Simulation summary

Q: What does hybrid DFT (HSE06) give for Sn on the Ge site (SnGe) (next to 3 Hf and 6 Ru) in HfRuGe [Cc, #9] (site fraction 1/12)?
A: The density of states within about 0.4 eV of the Fermi level is 0.255 states/eV per atom.

Q: What does rVV10 give for Si on the Se site (SiSe) (site 1 of 3) in HfSe3 [P21/m, #11] (8.33% Si-doped)?
A: The density of states within about 0.4 eV of the Fermi level is 0.280 states/eV per atom.

Q: What does HSEsol give for the (010) surface of TaV5C6 [C2/m] (4.4 Å film)?
A: The density of states within about 0.2 eV of the Fermi level is 0.447 states/eV per atom.

Q: What does DFT (r2SCAN) give for Fe on the Zn site (FeZn) in LiNbO3-type ZnGeO3 [R3c, #161] (site fraction 1/8)?
A: The lattice constant a is 5.025 Å, the lattice constant c is 13.07 Å, the mean distance from the doped site to its 3 nearest neighbours is 2.008 Å and the change in volume per atom is 0.513 %.